DFT results

*CH2CHO + *O → *CH2CO + *OH on Ru(0001)
functional: harmonic transition-state theory on rev-vdW-DF2
remark: this method missed its lab check on barriers
log10 of the forward rate constant in s⁻¹ (200 °C, per site at unit coverages): -0.2
log10 of the forward rate constant in s⁻¹ (300 °C, per site at unit coverages): 2.2
log10 of the forward rate constant in s⁻¹ (400 °C, per site at unit coverages): 3.9
log10 of the backward rate constant in s⁻¹ (300 °C, per site at unit coverages): 5.2

surface reaction MoO(N(CH3)2)(ads) → MoO(ads) + N(CH3)2(ads) on Mo(110)
functional: harmonic transition-state theory on r²SCAN+rVV10//rev-vdW-DF2
remark: the same calculation in rev-vdW-DF2 missed its lab check on barriers; no saddle, as the path falls straight to the products
log10 of the forward rate constant in s⁻¹ (200 °C): 7.5
log10 of the forward rate constant in s⁻¹ (300 °C): 8.4
log10 of the forward rate constant in s⁻¹ (400 °C): 9.0
log10 of the backward rate constant in s⁻¹ (300 °C, per site at unit coverages): 11.1

the reaction CH2NH2* → CHNH2* + H* on Si-terminated CoSi2(111)
functional: harmonic transition-state theory on rev-vdW-DF2
remark: this method missed its lab check on barriers
log10 of the forward rate constant in s⁻¹ (200 °C): 10.2
log10 of the forward rate constant in s⁻¹ (300 °C): 10.9
log10 of the forward rate constant in s⁻¹ (400 °C): 11.4
log10 of the backward rate constant in s⁻¹ (300 °C, per site at unit coverages): 10.4

decomposition of the NO adsorbate to N and O adatoms on rhodium (211)
functional: harmonic transition-state theory on optB88-vdW//rev-vdW-DF2
remark: the same calculation in rev-vdW-DF2 missed its lab check on barriers
log10 of the forward rate constant in s⁻¹ (200 °C): 6.2
log10 of the forward rate constant in s⁻¹ (300 °C): 7.2
log10 of the forward rate constant in s⁻¹ (400 °C): 7.9
log10 of the backward rate constant in s⁻¹ (300 °C, per site at unit coverages): -1.4

the reaction Ir(EtCp)(cod)* → Ir(cyclo[C(CHCH3)CHCHCHCH])(cod)* + H* on Ir(111) precovered with 5.6 NH per nm², 1.61 nm² cell, cod: 1,5-cyclooctadiene
functional: harmonic transition-state theory on RPBE//rev-vdW-DF2
remark: the layer has a lower arrangement that the search missed; the layer rearranges into a lower form than its reference; the search may have missed a lower arrangement of the layer; may be too fast, as any rise to the separated fragments isn't counted; the reactant is unbound in this method, so this means little
log10 of the forward rate constant in s⁻¹ (200 °C): -1.9
log10 of the forward rate constant in s⁻¹ (300 °C): 0.7
log10 of the forward rate constant in s⁻¹ (400 °C): 2.6

Cl atom transfer from adsorbed Al(C2H5)Cl2 to the Al-terminated Al3Ti(110) surface, leaving Al(C2H5)Cl*
functional: harmonic transition-state theory on optB88-vdW//rev-vdW-DF2
remark: the same calculation in rev-vdW-DF2 missed its lab check on barriers
log10 of the forward rate constant in s⁻¹ (200 °C): 10.6
log10 of the forward rate constant in s⁻¹ (300 °C): 11.0
log10 of the forward rate constant in s⁻¹ (400 °C): 11.3
log10 of the backward rate constant in s⁻¹ (300 °C, per site at unit coverages): 12.5
log10 of the reaction probability per collision from the gas (300 °C): 0.0

CH2NH* dissociation to CH2N* and H* on the Mo/N termination of β-Mo2N(001)
functional: harmonic transition-state theory on r²SCAN+rVV10//rev-vdW-DF2
remark: the same calculation in rev-vdW-DF2 missed its lab check on barriers
log10 of the forward rate constant in s⁻¹ (200 °C): 1.1
log10 of the forward rate constant in s⁻¹ (300 °C): 3.3
log10 of the forward rate constant in s⁻¹ (400 °C): 4.8
log10 of the backward rate constant in s⁻¹ (300 °C, per site at unit coverages): 2.2
log10 of the reaction probability per collision from the gas (300 °C): 0.0

Al(CH3CH(CH2)CH3)3I* → Al(CH3CH(CH2)CH3)3* + I* on the Al/Sc-terminated Al3Sc(111) surface
functional: harmonic transition-state theory on optB88-vdW//rev-vdW-DF2
remark: the same calculation in rev-vdW-DF2 missed its lab check on barriers; an adsorbate has partly split
log10 of the forward rate constant in s⁻¹ (200 °C): 10.5
log10 of the forward rate constant in s⁻¹ (300 °C): 10.9
log10 of the forward rate constant in s⁻¹ (400 °C): 11.2

Ni(111): SiH3OC(CH3)(CHC(CH3)(O))* -> SiH2OC(CH3)(CHC(CH3)(O))* + H*
functional: harmonic transition-state theory on RPBE//rev-vdW-DF2
remark: a lower, chelated state may have been missed; it probably has a faster way to split; no saddle was found on the path; further bonds break past the saddle; the reactant is unbound in this method, so this means little
log10 of the forward rate constant in s⁻¹ (200 °C): 12.8
log10 of the forward rate constant in s⁻¹ (300 °C): 13.0
log10 of the forward rate constant in s⁻¹ (400 °C): 13.1

reaction Co(tmeda)Cl* → CoCl* + tmeda* on Al/Co-terminated CoAl(110), tmeda: tetramethylethylenediamine
functional: harmonic transition-state theory on optB88-vdW//rev-vdW-DF2
remark: the same calculation in rev-vdW-DF2 missed its lab check on barriers; only an estimate, as no saddle converged
log10 of the forward rate constant in s⁻¹ (200 °C): 6.8
log10 of the forward rate constant in s⁻¹ (300 °C): 7.9
log10 of the forward rate constant in s⁻¹ (400 °C): 8.6

Al–F bond cleavage in Al(CH3CH(CH2)CH3)F2* yielding Al(CH3CH(CH2)CH3)F* and F* on the Al/Ni termination of NiAl(110)
functional: harmonic transition-state theory on optB88-vdW//rev-vdW-DF2
remark: the same calculation in rev-vdW-DF2 missed its lab check on barriers; no saddle was found on the path
log10 of the forward rate constant in s⁻¹ (200 °C): 6.0
log10 of the forward rate constant in s⁻¹ (300 °C): 7.5
log10 of the forward rate constant in s⁻¹ (400 °C): 8.5
log10 of the backward rate constant in s⁻¹ (300 °C, per site at unit coverages): 13.1
log10 of the reaction probability per collision from the gas (300 °C): 0.0

the reaction star-C4* → CCC* + C* on Al/Ir-terminated IrAl(110), star-C4: three bare carbon atoms around a fourth
functional: harmonic transition-state theory on optB88-vdW//rev-vdW-DF2
remark: the same calculation in rev-vdW-DF2 missed its lab check on barriers
log10 of the forward rate constant in s⁻¹ (200 °C): 5.9
log10 of the forward rate constant in s⁻¹ (300 °C): 7.2
log10 of the forward rate constant in s⁻¹ (400 °C): 8.1
log10 of the backward rate constant in s⁻¹ (300 °C, per site at unit coverages): 0.0

the reaction Al(N(CH3)2)(Cp)* → Al(N(CH3)2)* + (Cp)* on Al-terminated Al3Ta(110)
functional: harmonic transition-state theory on rev-vdW-DF2
remark: this method missed its lab check on barriers
log10 of the forward rate constant in s⁻¹ (200 °C): -0.7
log10 of the forward rate constant in s⁻¹ (300 °C): 1.6
log10 of the forward rate constant in s⁻¹ (400 °C): 3.3
log10 of the backward rate constant in s⁻¹ (300 °C, per site at unit coverages): 7.0

dissociation of adsorbed COH to adsorbed OH and C on the Si termination of IrSi(011) (cell with b < a < c)
functional: harmonic transition-state theory on rev-vdW-DF2
remark: this method missed its lab check on barriers
log10 of the forward rate constant in s⁻¹ (200 °C): 3.0
log10 of the forward rate constant in s⁻¹ (300 °C): 4.7
log10 of the forward rate constant in s⁻¹ (400 °C): 5.9
log10 of the backward rate constant in s⁻¹ (300 °C, per site at unit coverages): 1.6

SiI2CH2CHCH2* → SiICH2CHCH2* + I* on the Ni/Si-terminated NiSi(010) surface (lattice parameters b < a < c)
functional: harmonic transition-state theory on r²SCAN+rVV10//rev-vdW-DF2
remark: the same calculation in rev-vdW-DF2 missed its lab check on barriers
log10 of the forward rate constant in s⁻¹ (200 °C): 9.0
log10 of the forward rate constant in s⁻¹ (300 °C): 9.6
log10 of the forward rate constant in s⁻¹ (400 °C): 10.0
log10 of the backward rate constant in s⁻¹ (300 °C, per site at unit coverages): 6.3

splitting of cyclo[CH(SiH)CHCHCHCH]* into cyclopentadienyl* and SiH* on CsCl-type RuSi(110) with mixed Ru/Si termination
functional: harmonic transition-state theory on optB88-vdW//rev-vdW-DF2
remark: the same calculation in rev-vdW-DF2 missed its lab check on barriers; the saddle has no imaginary mode on a rigid slab
log10 of the forward rate constant in s⁻¹ (200 °C): 5.4
log10 of the forward rate constant in s⁻¹ (300 °C): 6.7
log10 of the forward rate constant in s⁻¹ (400 °C): 7.7
log10 of the backward rate constant in s⁻¹ (300 °C, per site at unit coverages): 10.5